First-principles data

Within PBEsol ΔSCF on r2SCAN+rVV10 geometries, a C atom (in a molecule with no bond to the surface; bonded to 3 H and O; one of 3 alike) of intact adsorbed B(OMe)3 on (101)-oriented α-cristobalite SiO$_2$ with a single-silanol surface concentration of 4.9 × 10¹⁴ cm⁻² (adsorbate coverage of 0.61 per nm²) (remark: its lab check passed, but had no case like this) is found to have a C 1s binding energy (referenced to the vacuum level of the adsorbate-free surface, calibrated to one measured line) of 292.31 eV.
Within r2SCAN ΔSCF on r2SCAN+rVV10 geometries, a C atom (bonded to 3 H and O) of intact adsorbed MeOH on bare α-Al2O3(1-102) (coverage 0.82 per nm²) is found to have a C 1s binding energy (referenced to the vacuum level of the adsorbate-free surface, calibrated to one measured line) of 292.08 eV.